Simulation summary

Q: What does DFT-LDA give for a (10-10)-oriented YAgPb surface [P-62m] (13.1 Å thick film) (remark: doubtful)?
A: The density of states within about 0.2 eV of the Fermi energy is 0.307 states/eV per atom.